{"formula": "amorphous InGaZnO4 (cooled at 3 K/ps)", "case": "Ga atom (bonded to 4 O at 1.81 to 1.88 Å) (the lower in coupling of 2 such), defect-free, quenched sample 5", "xc": "HSE06 on r2SCAN geometries", "remark": "such values missed their lab check; a learned potential made the glass", "⁷¹Ga C_Q [MHz]": -18.1}
{"formula": "4H-silicon carbide", "case": "Rh_Si defect, hexagonal Si site, spin moment 1 μB in charge state 0 and 2 μB in charge state -1", "xc": "HSE06", "offset ΔQ of the potential energy curve minima for charge states 0 and -1 [amu^½ Å]": 0.75, "ΔR_max between charge states 0 and -1 [Å]": 0.08}
{"formula": "hydroxylated α-cristobalite SiO2(101) (single silanols, 4.9 OH/nm²)", "case": "surface O atom (bonded to Si, and to Hf of the adsorbate; 0.3 Å below the adsorbate-free surface's top heavy atom) beside the adsorbed product of the step O-Hf(NEtMe)3* + MeNH2 → O-Hf(NHMe)(NEtMe)2* + HNEtMe (earlier: Hf(NEtMe)4 binds at O-H and loses NEtMe as HNEtMe), adsorbed at a surface density of 0.61 × 10¹⁴ per cm²", "xc": "r2SCAN on r2SCAN+rVV10 geometries", "remark": "the product may have lower forms", "Q_Bader of O (ground state) [e]": -1.49, "final-state Bader charge of O, including the core-hole charge [e]": -0.84}
{"formula": "hydrogen transfer from adsorbed Ta(NH3)F4 to the N-terminated ε-TaN(10-11) surface to form adsorbed Ta(NH2)F4", "xc": "rev-vdW-DF2", "remark": "this method missed its lab check", "activation barrier relative to the adsorbed reactant [eV]": 1.16}
{"formula": "the gas-phase dissociation CoCl2(AsH3)⁻ → CoCl(AsH3)⁻ + Cl", "xc": "ωB97M-V//ωB97X-D3(BJ)", "remark": "not checked against measurements; a ground state's spin is unsure; spin-contaminated", "0 K dissociation energy [eV]": 5.15}
{"formula": "CH3CH2C(O)CHCHCHCH/Ni(111) adsorption system", "xc": "rev-vdW-DF2", "remark": "this method missed its lab check", "E_f [CH4(g)/H2O(g)/H2(g) reference] [eV]": 5.90}
{"formula": "Mo at the (11-21)[1-100] symmetric tilt grain boundary in hcp Ru", "case": "most stable site, one solute atom per 0.84 nm²", "xc": "r2SCAN", "r_min(Mo–Ru) measured from the solute [Å]": 2.57, "Bader charge of solute Mo [e]": 0.85, "local magnetic moment of the Mo solute from Hirshfeld analysis [μ_B]": 0.00, "V_Voronoi of the Mo solute [Å3]": 13.9}
{"formula": "gaseous Rh(SiH3)(CO)4", "case": "name: tetracarbonyl(silyl)rhodium", "xc": "r2SCAN-D4//ωB97X-D3(BJ)", "remark": "not checked against measurements", "vertical IP [eV]": 9.03, "adiabatic ionisation potential (AIP) [eV]": 8.17, "EA_ad [eV]": 1.27, "VDE (anion) [eV]": 2.10}